When chromous sulfide (CrS) [Pbcm, orthorhombic] is calculated with HSE06, the net magnetic moment μ is 0.00 μB/atom.
We ran r²SCAN+rVV10 on Na3VO3S [R3c, rhombohedral] and found that its net magnetic moment μ is 0.00 μB/atom.